Calculated properties

1. Co₃Pd₄Be₅ (No. 123): r2SCAN (remark: the magnetic order is undecided) total magnetic moment per atom 0.44 μ_B/atom